First-principles data

crystal & space group & case & theory & remark & theoretical lowest direct bandgap [eV] \\
\hline
MgYAlGe2 & P3m1 & (11-20) surface, 6.4 Å film & HISS & - & 0.428 \\
Ga4AlAs4Sb & R3m & (11-20) surface, 6.1 Å film & HSE06 & - & 0.888 \\
trigonal MoTaSi$_2$C$_4$ (11$\bar{2}$0) surface & P3m1, #156 & 6.3 Å film & HSE06 & doubtful & 0.210 \\
tetragonal AuK$_5$I$_4$ (100) surface & I4/mmm, #139 & 9.8 Å film & HSEsol & - & 3.357 \\
rhombohedral ZnPbTe$_2$ & R3m, #160 & nanosheet, 1 layer & HSE06+D3 & - & 2.115 \\
tetragonal ordered Sc$_{0.5}$In$_{0.25}$Al$_{0.25}$N (110) surface & P4mm, #99 & 11.1 Å film & HISS & - & 2.530 \\
ZnBeSe$_2$ & - & (010) thin film, about 8 Å thick ({110} on the underlying cubic axes) & r²SCAN & - & 3.144 \\
HgRb$_2$GeSe$_4$ & - & (001) thin film, about 14 Å thick (on the ordered crystal's own axes), with Te for the outermost Se & HSE06 & doubtful: the cells may differ in a second way, such as a distortion that only some of them made, so their differences needn't come from the stated change & 1.425 \\